- one Ir atom inserted into a silicon-rich a-SiN:H network containing 13% hydrogen, q = 0, mean over supercells: DD-PBE0 on r2SCAN geometries (remark: not checked against measurements; the glass is a bond-switching model; a lower path may be missing) barrier to migrate 10 Å from its lowest site 4.36 eV
- an extra Sr atom in porous organosilicate glass (SiCOH) with two methyl groups to three Si, charge +2, mean over cells: r2SCAN (remark: not checked against measurements; the glass is a bond-switching model) barrier to migrate 10 Å from its lowest site 1.34 eV
- Co atom inserted into amorphous TeO2, q = 0, mean over supercells: r2SCAN (remark: not checked against measurements; a learned potential made the glass) barrier to migrate 10 Å from its lowest site 2.18 eV
- an extra In atom in amorphous Zn2SiO4, charge +3, mean over cells: DD-PBE0 on r2SCAN geometries (remark: not checked against measurements; a learned potential made the glass; a lower path may be missing) barrier to migrate 10 Å from its lowest site 3.10 eV
- W atom inserted into amorphous Si2N2O, q = 0, mean over supercells: HSE06 on r2SCAN geometries (remark: not checked against measurements; a learned potential made the glass; a lower path may be missing; the guest binds to a flaw of the glass in some cells) barrier to migrate 10 Å from its lowest site 4.32 eV
- Ni interstitial in hydrogenated amorphous silicon carbonitride (a-SiCN:H, 39 at.% H), q = 0, mean over supercells: DD-PBE0 on r2SCAN geometries (remark: not checked against measurements; the glass is a bond-switching model) barrier to migrate 10 Å from its lowest site 1.81 eV
- Mo atom inserted into amorphous TeO2, q = 0, mean over supercells: HSE06 on r2SCAN geometries (remark: not checked against measurements; a learned potential made the glass; a saddle is unconfirmed; a lower path may be missing) barrier to migrate 10 Å from its lowest site 4.88 eV
- Co atom inserted into amorphous AlN, q = 0, mean over supercells: HSE06 on r2SCAN geometries (remark: not checked against measurements; a learned potential made the glass; a lower path may be missing) barrier to migrate 10 Å from its lowest site 2.60 eV
- Ir atom inserted into amorphous Ta2O5, q = 0, mean over supercells: DD-PBE0 on r2SCAN geometries (remark: not checked against measurements; a learned potential made the glass) barrier to migrate 10 Å from its lowest site 1.46 eV
- an extra Mo atom in amorphous SiO2 of ordinary density, built by bond switching, charge 0, mean over cells: PBEsol on r2SCAN geometries (remark: not checked against measurements; the glass is a bond-switching model) barrier to migrate 10 Å from its lowest site 1.97 eV
- Co atom inserted into amorphous Nb2O5, q = +2, mean over supercells: HSE06 on r2SCAN geometries (remark: not checked against measurements; a learned potential made the glass) barrier to migrate 10 Å from its lowest site 1.47 eV
- excess W atom dissolved in porous OSG (SiCOH) at two methyl groups per three Si, q = 0, mean over supercells: PBEsol on r2SCAN geometries (remark: not checked against measurements; the glass is a bond-switching model; a saddle is unconfirmed; a lower path may be missing; charge or spin leaves the guest in some cells; an electronic state is unsure) barrier to migrate 10 Å from its lowest site 4.73 eV
- one Co atom inserted into a silicon-rich a-SiN:H network containing 13% hydrogen, q = +1, mean over supercells: r2SCAN+rVV10 on r2SCAN geometries (remark: not checked against measurements; the glass is a bond-switching model) barrier to migrate 10 Å from its lowest site 2.28 eV
- Ca interstitial in a-SiOCN with 11% H, q = 0, mean over supercells: r2SCAN+rVV10 on r2SCAN geometries (remark: not checked against measurements; the glass is a bond-switching model) barrier to migrate 10 Å from its lowest site 2.25 eV
- W atom inserted into amorphous HfO2, q = +5, mean over supercells: PBEsol on r2SCAN geometries (remark: not checked against measurements; a learned potential made the glass; a saddle is unconfirmed; a lower path may be missing) barrier to migrate 10 Å from its lowest site 6.24 eV
- Al atom inserted into amorphous As2Se3, q = +1, mean over supercells: DD-PBE0 on r2SCAN geometries (remark: the same calculation in r2SCAN missed its lab check; a learned potential made the glass; the guest binds to a flaw of the glass in some cells) barrier to migrate 10 Å from its lowest site 1.76 eV